DFT results

r2SCAN gives Zn₃Mg₂Ba in Cmcm, no. 63 an electric field gradient V_zz at Ba of -3.19 ×10²¹ V/m², an asymmetry parameter η of the Ba EFG tensor of 0.58, a Ba quadrupolar coupling constant C_Q (absolute value) of 18.2 MHz, a highest Ba NQR frequency of 9.59 MHz, an electric field gradient V_zz at Mg of 0.28 ×10²¹ V/m² and an asymmetry parameter η of the Mg EFG tensor of 0.75.

r2SCAN+U predicts that Mn₆MgBa₁₀O₂₄F₂ in P1, no. 1 has an electric field gradient V_zz at Mg of -2.98 ×10²¹ V/m², an asymmetry parameter η of the Mg EFG tensor of 0.57, a Mg quadrupolar coupling constant C_Q (absolute value) of 14.3 MHz and a highest Mg NQR frequency of 4.07 MHz.

r2SCAN predicts that ordered Mg₀.₅Cd₀.₅S in R-3m, no. 166 has an electric field gradient V_zz at Mg of 0.116 ×10²¹ V/m², an asymmetry parameter η of the Mg EFG tensor of 0.00, a Mg quadrupolar coupling constant C_Q (absolute value) of 0.556 MHz, a highest Mg NQR frequency of 0.167 MHz, an electric field gradient V_zz at Cd of -0.81 ×10²¹ V/m² and an asymmetry parameter η of the Cd EFG tensor of 0.00.

r2SCAN gives Tb3Ni13B2 in P6/mmm an electric field gradient V_zz at B of -0.61 ×10²¹ V/m², an asymmetry parameter η of the B EFG tensor of 0.00, a B quadrupolar coupling constant C_Q (absolute value) of 0.599 MHz and a highest B NQR frequency of 0.299 MHz.